r²SCAN gives an O atom (bonded to 1 Ga and 3 Zn at 1.91 to 2.06 Å) in amorphous Ga-Zn oxide (Ga:Zn = 1:2) (defect-free, quenched sample 6) (remark: such values missed their lab check; a learned potential made the glass; the sign means little, as η is near 1) a ¹⁷O quadrupolar coupling constant C_Q of 1.61 MHz and an EFG asymmetry parameter η of 0.97.
LAK on r2SCAN geometries predicts that an O atom (bonded to 3 Ga; 3.76 Å from the defect) at interstitial H (charge -1; as H on metal; nearest metals In at 1.8 Å, In at 2.0 Å, Ga at 2.7 Å, Ga at 2.9 Å and Ga at 3.0 Å) in a-InGaO (In:Ga = 1:2) (remark: such values missed their lab check; a learned potential made the glass; usually not the lowest form at this charge) has a ¹⁷O quadrupolar coupling constant C_Q of 5.24 MHz.
LAK on r2SCAN geometries gives an O atom (bonded to 4 Zn; 3.75 Å from the defect) at an O vacancy holding one H (charge +1; as H on metal; the missing O was bonded to 1 In and 3 Zn; nearest metals Zn at 1.7 Å, In at 1.9 Å, Zn at 2.2 Å, Zn at 2.7 Å and In at 3.3 Å) in amorphous In-Zn oxide (In:Zn = 1:2) (remark: such values missed their lab check; a learned potential made the glass) a ¹⁷O quadrupolar coupling constant C_Q of 1.78 MHz.
HSE06 on r2SCAN geometries predicts that an O atom (bonded to 3 In and 1 Zn at 2.03 to 2.21 Å) in amorphous indium gallium zinc oxide with an atomic ratio of In:Ga:Zn = 3:2:1 (non-defective cell, melt-quench realization 3) (remark: such values missed their lab check; a learned potential made the glass) has a ¹⁷O quadrupolar coupling constant C_Q of -3.10 MHz.
LAK on r2SCAN geometries predicts that an O atom (bonded to 2 Ga and 1 Zn; to 2 Ga and 2 Zn without the defect; 2.75 Å from the defect) at an O vacancy holding two H (charge +2; as one H on metal and a hydroxyl; the missing O was bonded to 1 In, 1 Ga and 2 Zn; nearest metals Zn at 1.9 Å, Zn at 2.0 Å, Ga at 2.2 Å, In at 2.4 Å and Ga at 3.5 Å) in amorphous indium gallium zinc oxide with an atomic ratio of In:Ga:Zn = 1:4:1 (remark: such values missed their lab check; a learned potential made the glass; the structure isn't a minimum in HSE06) has a ¹⁷O quadrupolar coupling constant C_Q of 4.45 MHz.
r²SCAN predicts that an O atom (bonded to 3 Zn; 3.10 Å from the defect) at an O vacancy with one H 3.4 Å away (charge -1; as H on metal; the missing O was bonded to 4 Zn; the metals nearest to the vacant site are In at 1.8 Å, Zn at 1.9 Å, Zn at 1.9 Å, Zn at 2.7 Å and Zn at 3.1 Å) in a-InZnO (In:Zn = 1:3) (remark: such values missed their lab check; a learned potential made the glass; it may ionize in a larger cell; metals trap two of the electrons, and in HSE06 such forms are almost never as stable as charge +1) has a ¹⁷O quadrupolar coupling constant C_Q of 3.55 MHz and an EFG asymmetry parameter η of 0.29.
r²SCAN gives an O atom (neighbours Ga at 1.86 Å (which has 4 O), Ga at 1.95 Å (5 O), In at 2.16 Å (4 O); 3.64 Å from the defect) at interstitial H (charge -1; as H on metal; nearest metals In at 1.7 Å, Zn at 2.7 Å, Zn at 2.9 Å, Ga at 3.3 Å and Ga at 3.8 Å) in amorphous indium gallium zinc oxide with an atomic ratio of In:Ga:Zn = 2:3:1 (remark: such values missed their lab check; a learned potential made the glass; usually not the lowest form at this charge; includes a lasting rearrangement of the glass) a ¹⁷O quadrupolar coupling constant C_Q of 6.32 MHz and an EFG asymmetry parameter η of 0.41.
HSE06 on r2SCAN geometries gives an O atom (bonded to 3 Ga and 1 Zn at 1.88 to 2.18 Å) in amorphous Ga-Zn oxide (Ga:Zn = 1:1) (defect-free, quenched sample 6) (remark: such values missed their lab check; a learned potential made the glass) a ¹⁷O quadrupolar coupling constant C_Q of 3.74 MHz.